Relaxed structures from a DFT study of HfCp(NMe2)3 adsorbed on fluorinated bixbyite Y2O3(111), with 3.1 bridging F per nm²

They can include metastable forms and reference structures, such as a clean host or a free molecule. Learned potentials proposed many of the starting structures, and made any amorphous part.

A slab (C11F12H23HfN3O66Y48), relaxed in r2SCAN+rVV10 with the first 43 atoms held:
164
Lattice="14.9658 0 0 -7.4829 12.9608 0 0 0 33" pbc="T T F"
F 4.047 0.017 5.001
F 12.923 3.493 5
F 5.474 9.456 5.006
F 0.049 6.609 5.212
F -1.782 9.61 5.212
F 1.732 9.696 5.212
O 3.622 6.319 5.573
O -3.82 6.661 5.574
O 0.197 12.935 5.573
O 10.936 0.109 5.799
O 9.258 3.16 5.781
O 2.113 3.43 5.799
O 5.593 3.358 5.781
O 7.597 6.435 5.781
O 9.4 9.412 5.8
Y -1.974 5.538 6.064
Y 3.67 8.479 6.064
Y -1.698 11.896 6.064
Y 3.773 2.04 6.223
Y 7.346 2.067 6.154
Y 11.31 2.242 6.223
Y 9.499 5.325 6.154
Y 5.602 5.561 6.154
Y 7.366 8.671 6.223
Y 0 8.637 6.348
Y 1.764 5.469 6.401
Y -3.626 8.694 6.401
Y 1.86 11.75 6.401
Y 0.272 2.369 6.498
Y -5.563 11.536 6.499
Y 5.291 12.004 6.497
O 1.866 0.789 6.745
O 13.347 1.215 6.743
O 7.237 10.947 6.746
O 5.519 0.789 7.097
O 11.52 4.381 7.097
O -0.263 4.499 7.071
O 5.409 7.783 7.095
O 3.713 10.479 7.072
O -3.451 10.934 7.072
O -1.658 7.551 7.281
O 1.77 7.746 7.28
O -0.112 10.617 7.281
O 7.608 2.301 8.305
O 5.714 5.233 8.293
O 9.168 5.394 8.303
O 3.653 2.421 8.45
O 11.036 1.941 8.479
O 7.75 8.584 8.463
O 2.045 5.149 8.602
O -4.051 8.613 8.612
O 2.01 12.153 8.635
O 0.259 2.144 8.715
O -5.75 11.67 8.716
O 5.491 12.105 8.726
Y 2.126 0.932 9.087
Y 13.104 1.367 9.087
Y 7.229 10.66 9.091
Y 5.636 1.337 9.175
Y 10.989 4.197 9.19
Y 5.817 7.413 9.188
Y 0.026 4.332 9.286
Y 7.485 4.309 9.344
Y -3.74 10.788 9.298
Y 3.714 10.81 9.34
Y 3.979 4.421 9.434
Y 9.15 1.21 9.517
Y 1.883 7.283 9.503
Y 9.32 7.299 9.455
Y -2.132 7.694 9.495
Y 0.253 10.935 9.516
O -0.246 6.501 9.86
O 1.986 9.491 9.882
O -1.742 9.916 9.867
O 4.038 0.005 9.992
O -1.999 3.501 9.961
O 5.464 9.481 9.997
O 7.2 0.074 10.15
O 3.934 6.665 10.149
O 11.293 6.202 10.172
O 5.795 3.222 10.362
O 9.27 3.375 10.393
O 7.373 6.326 10.375
O 13.222 0.891 11.321
O 1.673 1.102 11.313
O 7.625 10.973 11.312
O 0.312 4.181 11.519
O 3.456 4.23 11.516
O 9.43 7.839 11.546
O -4.03 10.634 11.519
O 9.537 0.78 11.672
O 3.703 11.141 11.66
O 1.633 7.383 11.838
O -1.889 7.83 11.808
O 0.232 10.691 11.785
Y -0.274 6.292 12.079
Y -1.916 10.033 12.096
Y 0.034 0 12.224
Y -1.702 3.203 12.153
Y 2.148 9.539 12.194
Y 5.618 9.86 12.191
Y -3.879 12.886 12.193
Y 3.66 6.364 12.385
Y -3.777 6.591 12.402
Y 0.002 12.955 12.377
Y 9.347 3.074 12.537
Y 5.444 3.322 12.511
Y 7.615 6.58 12.526
Y 9.179 9.705 12.547
Y 11.405 0.234 12.611
Y 1.984 3.087 12.55
O 4.062 8.485 12.727
O -2.081 5.225 12.816
O -1.973 12.136 12.849
O 7.325 2.212 12.887
O 11.4 2.418 12.895
O 9.367 5.279 12.907
O 5.704 5.479 12.896
O 3.815 1.948 13.058
O 7.276 8.688 13.078
F -0.034 2.035 13.383
F 5.844 11.93 13.366
F -5.694 11.986 13.398
F -4.013 8.63 13.609
F 2.118 5.093 13.661
H -0.252 8.646 13.782
F 1.217 12.094 14.097
H -0.438 10.349 14.315
H 1.559 7.389 14.607
C 0.012 9.386 14.571
H 4.41 10.739 14.585
N 1.458 9.513 14.722
H 9.084 1.342 14.791
H 10.612 2.266 14.921
H 4.824 9.098 15.1
N 10.823 0.173 15.196
C 1.925 8.218 15.233
H 3.011 8.168 15.236
C 10.039 1.42 15.32
H 12.616 1.291 15.435
H -0.472 9.01 15.485
C 4.71 10.132 15.45
H 5.702 10.497 15.753
Hf 2.133 11.344 15.841
H 5.271 12.535 15.842
C 12.092 0.434 15.889
H 1.566 8.017 16.254
H 9.808 1.666 16.364
H -0.973 11.079 16.399
H 7.468 0.599 16.471
N 3.728 10.263 16.506
H 11.939 0.69 16.949
C -0.11 11.397 16.96
C 0.387 12.716 17.011
H 4.342 8.407 17.277
C 4.11 9.426 17.62
C 0.717 10.581 17.773
H 0.605 9.518 17.93
C 1.518 12.721 17.86
H 9.616 0.611 18.109
H 5.011 9.805 18.123
C 1.713 11.409 18.336
H 3.312 9.345 18.356
H 2.502 11.105 19.003

A slab (C11F12H23HfN3O66Y48), relaxed in r2SCAN+rVV10 with the first 43 atoms held:
164
Lattice="14.9658 0 0 -7.4829 12.9608 0 0 0 33" pbc="T T F"
F 4.047 0.017 5.001
F 12.923 3.493 5
F 5.474 9.456 5.006
F 0.049 6.609 5.212
F -1.782 9.61 5.212
F 1.732 9.696 5.212
O 3.622 6.319 5.573
O -3.82 6.661 5.574
O 0.197 12.935 5.573
O 10.936 0.109 5.799
O 9.258 3.16 5.781
O 2.113 3.43 5.799
O 5.593 3.358 5.781
O 7.597 6.435 5.781
O 9.4 9.412 5.8
Y -1.974 5.538 6.064
Y 3.67 8.479 6.064
Y -1.698 11.896 6.064
Y 3.773 2.04 6.223
Y 7.346 2.067 6.154
Y 11.31 2.242 6.223
Y 9.499 5.325 6.154
Y 5.602 5.561 6.154
Y 7.366 8.671 6.223
Y 0 8.637 6.348
Y 1.764 5.469 6.401
Y -3.626 8.694 6.401
Y 1.86 11.75 6.401
Y 0.272 2.369 6.498
Y -5.563 11.536 6.499
Y 5.291 12.004 6.497
O 1.866 0.789 6.745
O 13.347 1.215 6.743
O 7.237 10.947 6.746
O 5.519 0.789 7.097
O 11.52 4.381 7.097
O -0.263 4.499 7.071
O 5.409 7.783 7.095
O 3.713 10.479 7.072
O -3.451 10.934 7.072
O -1.658 7.551 7.281
O 1.77 7.746 7.28
O -0.112 10.617 7.281
O 7.607 2.302 8.308
O 5.711 5.233 8.295
O 9.167 5.395 8.302
O 3.651 2.427 8.448
O 11.035 1.942 8.471
O 7.759 8.575 8.456
O 2.031 5.155 8.614
O -4.047 8.613 8.613
O 2.006 12.152 8.632
O 0.25 2.14 8.719
O -5.749 11.672 8.713
O 5.498 12.1 8.722
Y 2.129 0.936 9.08
Y 13.092 1.36 9.094
Y 7.233 10.652 9.081
Y 5.646 1.336 9.183
Y 10.993 4.2 9.186
Y 5.826 7.403 9.182
Y 0.01 4.321 9.298
Y 7.489 4.306 9.348
Y -3.741 10.791 9.293
Y 3.721 10.795 9.321
Y 3.969 4.429 9.435
Y 9.152 1.207 9.519
Y 1.872 7.296 9.516
Y 9.326 7.298 9.455
Y -2.124 7.694 9.499
Y 0.244 10.948 9.524
O -0.247 6.49 9.876
O 1.972 9.506 9.899
O -1.747 9.915 9.867
O 4.039 0.009 9.987
O 12.944 3.482 9.998
O 5.481 9.457 9.983
O 7.209 0.079 10.181
O 11.302 6.205 10.172
O 3.929 6.688 10.163
O 5.774 3.238 10.343
O 9.292 3.382 10.392
O 7.382 6.322 10.378
O 13.191 0.885 11.332
O 1.682 1.118 11.306
O 7.64 10.965 11.295
O 0.277 4.15 11.534
O 3.439 4.255 11.525
O 9.442 7.838 11.549
O -4.034 10.65 11.514
O 3.779 11.123 11.558
O 9.567 0.809 11.655
O -1.875 7.823 11.822
O 0.201 10.684 11.806
O 1.619 7.421 11.857
Y -0.267 6.269 12.092
Y -1.935 10.036 12.094
Y 0.037 0.001 12.189
Y -1.749 3.162 12.203
Y 2.153 9.615 12.206
Y 5.628 9.841 12.171
Y -3.865 12.9 12.187
Y 3.647 6.404 12.392
Y -3.77 6.593 12.4
Y 0.059 12.937 12.448
Y 1.973 3.093 12.549
Y 9.375 3.052 12.532
Y 5.435 3.345 12.486
Y 7.628 6.571 12.527
Y 9.182 9.711 12.539
Y 11.386 0.131 12.627
O 7.324 2.242 12.792
O -2.099 5.204 12.821
O 4.038 8.535 12.817
O -1.961 12.146 12.846
O 9.381 5.268 12.906
O 5.694 5.502 12.892
O 3.816 1.964 13.065
O 11.385 2.306 13.095
O 7.289 8.68 13.072
F 5.874 11.898 13.312
F -0.039 2.01 13.388
F -5.696 12 13.385
F 2.005 11.805 13.529
F 2.049 5.136 13.638
F -3.983 8.66 13.597
H -0.449 8.759 13.882
H 1.569 7.461 14.542
H -0.589 10.442 14.47
C -0.138 9.46 14.684
H 9.666 1.268 14.839
N 1.316 9.552 14.768
H 8.15 2.19 14.896
N 7.891 0.118 15.146
H 6.053 1.144 15.066
H 4.064 10.046 15.124
H 5.558 10.961 15.149
C 1.833 8.269 15.24
C 8.687 1.338 15.334
H 2.921 8.289 15.3
N 3.813 12.141 15.419
H 12.976 0.453 15.481
H -0.604 9.078 15.603
C 4.567 10.898 15.605
Hf 1.784 11.509 15.635
H -1.55 12.432 15.582
C 6.549 0.367 15.662
C 12.033 0.281 16.02
H 11.464 1.21 15.983
H 1.432 7.978 16.221
H 8.875 1.578 16.391
H 6.56 0.707 16.709
H 4.718 10.655 16.667
H 12.311 0.089 17.068
H 0.353 9.228 17.461
C 0.891 10.146 17.634
C 0.317 11.421 17.747
H -0.733 11.649 17.671
H 3.004 9.461 17.765
C 2.289 10.269 17.799
C 2.572 11.63 18.047
C 1.36 12.346 18.003
H 8.725 0.445 18.165
H 3.547 12.048 18.24

A slab (C11F12H23HfN3O66Y48), relaxed in r2SCAN+rVV10 with the first 43 atoms held:
164
Lattice="14.9658 0 0 -7.4829 12.9608 0 0 0 33" pbc="T T F"
F 4.047 0.017 5.001
F 12.923 3.493 5
F 5.474 9.456 5.006
F 0.049 6.609 5.212
F -1.782 9.61 5.212
F 1.732 9.696 5.212
O 3.622 6.319 5.573
O -3.82 6.661 5.574
O 0.197 12.935 5.573
O 10.936 0.109 5.799
O 9.258 3.16 5.781
O 2.113 3.43 5.799
O 5.593 3.358 5.781
O 7.597 6.435 5.781
O 9.4 9.412 5.8
Y -1.974 5.538 6.064
Y 3.67 8.479 6.064
Y -1.698 11.896 6.064
Y 3.773 2.04 6.223
Y 7.346 2.067 6.154
Y 11.31 2.242 6.223
Y 9.499 5.325 6.154
Y 5.602 5.561 6.154
Y 7.366 8.671 6.223
Y 0 8.637 6.348
Y 1.764 5.469 6.401
Y -3.626 8.694 6.401
Y 1.86 11.75 6.401
Y 0.272 2.369 6.498
Y -5.563 11.536 6.499
Y 5.291 12.004 6.497
O 1.866 0.789 6.745
O 13.347 1.215 6.743
O 7.237 10.947 6.746
O 5.519 0.789 7.097
O 11.52 4.381 7.097
O -0.263 4.499 7.071
O 5.409 7.783 7.095
O 3.713 10.479 7.072
O -3.451 10.934 7.072
O -1.658 7.551 7.281
O 1.77 7.746 7.28
O -0.112 10.617 7.281
O 7.582 2.331 8.291
O 5.722 5.238 8.294
O 9.177 5.451 8.316
O 11.044 1.953 8.448
O 3.661 2.423 8.442
O 7.76 8.59 8.474
O 2.033 5.133 8.602
O -4.051 8.618 8.631
O 2.011 12.134 8.62
O 0.246 2.139 8.71
O -5.756 11.672 8.732
O 5.506 12.1 8.727
Y 2.127 0.938 9.075
Y 13.093 1.369 9.085
Y 7.239 10.647 9.13
Y 5.655 1.345 9.174
Y 10.987 4.227 9.186
Y 5.821 7.42 9.204
Y 0.007 4.31 9.293
Y -3.743 10.789 9.302
Y 3.755 10.794 9.313
Y 9.151 1.224 9.428
Y 7.495 4.346 9.358
Y 3.985 4.415 9.421
Y 1.869 7.254 9.483
Y 9.307 7.333 9.537
Y -2.114 7.703 9.499
Y 0.238 10.941 9.511
O -0.244 6.473 9.858
O 1.985 9.489 9.861
O -1.744 9.921 9.888
O 4.048 0.014 9.953
O 12.935 3.493 9.994
O 5.502 9.477 10.031
O 3.916 6.647 10.116
O 7.215 0.056 10.163
O 11.289 6.24 10.193
O 9.285 3.376 10.332
O 5.804 3.23 10.364
O 7.375 6.355 10.411
O 13.198 0.889 11.307
O 1.658 1.133 11.28
O 7.61 10.919 11.428
O 9.578 0.844 11.51
O 0.273 4.135 11.524
O 3.449 4.227 11.504
O -4.032 10.675 11.524
O 3.762 11.11 11.573
O 9.394 7.897 11.689
O 1.616 7.396 11.831
O -1.828 7.808 11.798
O 0.245 10.638 11.849
Y -0.255 6.249 12.087
Y 2.176 9.554 12.052
Y -1.96 10.022 12.133
Y -3.799 12.938 12.145
Y 0.017 0.021 12.203
Y -1.754 3.161 12.197
Y 3.65 6.34 12.344
Y 5.598 9.873 12.306
Y -3.739 6.603 12.387
Y 0.132 12.91 12.402
Y 9.376 3.03 12.477
Y 1.976 3.079 12.533
Y 5.478 3.316 12.511
O 4.052 8.468 12.527
Y 11.307 0.163 12.555
Y 7.676 6.548 12.636
O 9.419 5.218 12.734
Y 9.24 9.814 12.712
O -2.097 5.203 12.828
O -1.904 12.159 12.812
O 7.37 2.184 12.872
O 5.699 5.481 12.897
O 3.83 1.978 13.053
O 11.371 2.31 13.059
F -5.589 12.142 13.26
F -0.041 2.01 13.391
O 7.308 8.703 13.438
F 5.759 11.975 13.394
F -3.703 8.802 13.5
F 2.029 5.137 13.599
F 1.998 12.234 13.661
H 3.567 7.972 14.653
H 9.96 5.892 14.846
H 5.084 7.117 14.914
H 9.875 7.666 14.855
H 3.516 10.474 14.892
H 7.999 4.559 15.124
N 8.021 6.669 15.141
N 5.201 9.22 15.134
H -6.57 12.284 15.051
H -4.259 11.051 15.232
C 9.472 6.756 15.318
C 4.478 7.967 15.268
N 8.77 10.191 15.265
H 6.954 11.3 15.273
H 6.469 5.318 15.577
Hf 7.239 8.675 15.553
C 4.361 10.306 15.587
H 4.913 11.245 15.647
C 8.005 11.405 15.57
C 7.552 5.4 15.679
H -4.321 9.396 15.845
C -4.857 10.344 15.826
H 4.171 7.754 16.303
H 9.789 6.774 16.369
H 3.9 10.127 16.572
H 8.033 11.636 16.64
H 7.817 5.256 16.737
H -4.885 10.749 16.846
H 5.994 6.564 17.709
C 6.513 7.507 17.786
H 8.647 6.898 17.94
C 7.913 7.685 17.899
C 5.918 8.777 17.873
H 4.861 8.98 17.861
C 8.175 9.058 18.005
C 6.933 9.741 17.979
H 9.148 9.502 18.132
H 6.777 10.802 18.087

A slab (C11F12H23HfN3O66Y48), relaxed in r2SCAN+rVV10 with the first 43 atoms held:
164
Lattice="14.9658 0 0 -7.4829 12.9608 0 0 0 33" pbc="T T F"
F 4.047 0.017 5.001
F 12.923 3.493 5
F 5.474 9.456 5.006
F 0.049 6.609 5.212
F -1.782 9.61 5.212
F 1.732 9.696 5.212
O 3.622 6.319 5.573
O -3.82 6.661 5.574
O 0.197 12.935 5.573
O 10.936 0.109 5.799
O 9.258 3.16 5.781
O 2.113 3.43 5.799
O 5.593 3.358 5.781
O 7.597 6.435 5.781
O 9.4 9.412 5.8
Y -1.974 5.538 6.064
Y 3.67 8.479 6.064
Y -1.698 11.896 6.064
Y 3.773 2.04 6.223
Y 7.346 2.067 6.154
Y 11.31 2.242 6.223
Y 9.499 5.325 6.154
Y 5.602 5.561 6.154
Y 7.366 8.671 6.223
Y 0 8.637 6.348
Y 1.764 5.469 6.401
Y -3.626 8.694 6.401
Y 1.86 11.75 6.401
Y 0.272 2.369 6.498
Y -5.563 11.536 6.499
Y 5.291 12.004 6.497
O 1.866 0.789 6.745
O 13.347 1.215 6.743
O 7.237 10.947 6.746
O 5.519 0.789 7.097
O 11.52 4.381 7.097
O -0.263 4.499 7.071
O 5.409 7.783 7.095
O 3.713 10.479 7.072
O -3.451 10.934 7.072
O -1.658 7.551 7.281
O 1.77 7.746 7.28
O -0.112 10.617 7.281
O 7.575 2.328 8.294
O 5.707 5.24 8.303
O 9.166 5.433 8.304
O 11.041 1.949 8.45
O 3.654 2.417 8.463
O 7.764 8.583 8.479
O 2.045 5.143 8.612
O -4.05 8.62 8.634
O 1.998 12.154 8.603
O 0.249 2.142 8.715
O -5.749 11.659 8.727
O 5.493 12.109 8.715
Y 2.117 0.927 9.091
Y 13.095 1.37 9.088
Y 7.227 10.662 9.089
Y 5.634 1.328 9.189
Y 10.987 4.207 9.175
Y 5.833 7.415 9.19
Y 0.007 4.324 9.297
Y 7.488 4.323 9.343
Y -3.739 10.77 9.338
Y 3.716 10.814 9.285
Y 9.145 1.232 9.435
Y 3.981 4.419 9.455
Y 1.882 7.266 9.496
Y 9.339 7.314 9.516
Y -2.119 7.708 9.515
Y 0.233 10.948 9.501
O -0.238 6.491 9.867
O 1.973 9.494 9.862
O -1.731 9.932 9.878
O 12.94 3.489 9.994
O 5.448 9.476 9.961
O -3.464 12.949 9.995
O 7.225 0.071 10.149
O 11.3 6.193 10.15
O 3.944 6.678 10.172
O 5.797 3.22 10.375
O 9.275 3.404 10.362
O 7.404 6.336 10.391
O 13.179 0.894 11.316
O 1.647 1.113 11.313
O 7.579 11.005 11.323
O 9.573 0.874 11.518
O 0.285 4.152 11.52
O 3.458 4.246 11.545
O 3.705 11.139 11.517
O 9.521 7.861 11.669
O -4.015 10.591 11.652
O 1.639 7.41 11.813
O -1.899 7.814 11.785
O 0.269 10.681 11.839
Y -0.253 6.282 12.095
Y 2.17 9.579 12.081
Y -0.015 0.024 12.233
Y -1.739 3.155 12.195
Y 5.559 9.882 12.153
Y -1.856 10.05 12.182
Y -3.872 12.894 12.19
Y 3.66 6.393 12.402
Y 11.222 6.482 12.378
Y 0.139 12.947 12.385
Y 1.969 3.095 12.548
Y 9.365 3.05 12.512
Y 5.457 3.302 12.526
Y 7.627 6.553 12.535
Y 11.3 0.171 12.55
Y 9.063 9.754 12.608
O -1.9 12.234 12.716
O 3.995 8.544 12.817
O 7.367 2.198 12.895
O -2.043 5.183 12.856
O 9.384 5.234 12.888
O 5.706 5.47 12.907
O 7.17 8.656 12.884
O 3.8 1.955 13.076
O 11.37 2.325 13.057
F -0.05 2.035 13.402
F 5.734 11.91 13.387
F -5.746 12.046 13.364
F 2.015 5.168 13.61
F 2.012 12.233 13.657
H 0.04 8.51 13.751
F -3.617 7.98 14.093
H -1.313 7.483 14.313
C -0.704 8.355 14.563
H 0.237 10.712 14.647
H -3.15 11.739 14.568
N -1.539 9.541 14.751
H 9.192 7.184 14.881
H 7.634 8.066 14.943
N 9.356 9.294 15.153
H 7.498 10.309 15.346
C -0.649 10.58 15.288
H -1.153 11.539 15.35
C 8.65 8.012 15.352
H -4.453 12.664 15.369
H -0.105 8.116 15.453
C -3.503 12.135 15.528
H -6.036 11.302 15.68
Hf -3.46 9.165 15.826
C 8.507 10.308 15.791
H -2.761 12.893 15.821
H -2.156 6.273 16.164
H -0.273 10.322 16.29
H 8.546 7.771 16.419
N -3.619 11.084 16.521
H 10.241 6.439 16.821
C -2.585 7.004 16.834
H 8.368 10.114 16.867
C -3.95 7.102 17.168
H -0.842 8.255 17.442
C -1.9 8.049 17.494
H -4.905 12.318 17.639
C -4.019 11.681 17.777
C -4.116 8.214 18.032
C -2.84 8.788 18.24
H -3.226 12.325 18.188
H 9.917 8.555 18.458
H -4.275 10.932 18.523
H -2.612 9.651 18.842
